First-principles data

With r2SCAN+SOC, we obtain for ZrTaNb6 (Amm2) (+1.2% shear strain between [001] and [010]) a calculated band gap E_g of 0.00 eV.
With r2SCAN+D3(BJ), we obtain for Ag8CuSn3 (P3m1) (at 2 GPa) a calculated band gap E_g of 0.00 eV.
With sX-LDA, we obtain for C7H6N2 (P21, No. 4) (P = 1.5 GPa) a calculated band gap E_g of 3.80 eV.
With GAM, we obtain for Al2HgPo4 (I-4, No. 82) (+3% (001) biaxial strain, out-of-plane dimension fixed) (remark: doubtful: the gap is so narrow that the bands may be crossed or inverted) a calculated band gap E_g of 0.11 eV.
Calculations on VNb2ZrN4 (P2/m, No. 10) (spin-unpolarized) with DFT (r2SCAN) yield a calculated band gap E_g of 0.00 eV.
With SG4, we obtain for TlHg2LiTe4 (I-42m, No. 121) a calculated band gap E_g of 0.17 eV.
Calculations on Te2SeSO8 (Cm, No. 8) with DD-r2SCANH yield a calculated band gap E_g of 5.05 eV.
Calculations on MnFe2SiGe (Pmm2) with HSEsol yield a calculated band gap E_g of 0.00 eV.